* OH- and H-passivated Ge(100)-2×1 (one of each per dimer, OH lining one side of the row and H the other), surface Ge atom (bonded to H and 2 Ge, and to C of the adsorbate; 1.5 Å below the adsorbate-free surface's top heavy atom) beside reacted C2H4 (inserted into a surface Ge-Ge bond), θ = 0.78 nm⁻²: PBEsol ΔSCF on r2SCAN+rVV10 geometries (remark: a 3p hole stands in for the 3d one; other products may be lower) core-level Ge 3d5/2 binding energy (from the vacuum level of the adsorbate-free surface, calibrated to one measured line) 34.08 eV, core-level Ge 3d5/2 binding-energy shift (relative to the substrate's own line) 0.21 eV